Computed values

PBEsol ΔSCF on r²SCAN+rVV10 geometries gives a surface Hf atom (bonded to 5 O, and to O of the adsorbate; 0.8 Å below the adsorbate-free surface's top heavy atom) beside intact adsorbed CO2 on clean monoclinic HfO₂(001) surface (adsorbate coverage of 0.95 per nm²) (remark: its lab check passed, but had no case like this; the surface is metastable, as it has a lower form; less sure for a transition metal in a compound) a Hf 4f7/2 chemical shift referenced to the substrate's own Hf 4f7/2 line of 0.15 eV.